Computed values

- clean InN(10-10) surface, reaction N2H4(g) → N2H3* + H* (dissociative adsorption; N2H3 goes to the In atom and H to the N atom) at two bonded surface atoms (bare In and bare N), slab model with a 1.61 nm² lateral cell: r2SCAN+rVV10 zero-point correction to the activation barrier (from the adsorbed state) -0.12 eV, zero-point correction to the transition-state energy (relative to the separated reactants) -0.05 eV, zero-point correction to the adsorption energy before reaction 0.06 eV, zero-point correction to the reaction energy (from the separated reactants to the product) 0.05 eV
- Lu-doped m-HfO2 (P21/c), 6.25 cat% Lu, with 1.56% compensating O vacancies, +2% biaxial strain relative to the polar phase's (111) plane, lowest-energy orientation for this phase, one Hf30Lu2O63 SQS cell: r2SCAN+rVV10 density 10.426 g/cm³, effective polar phonon frequency 337 cm-1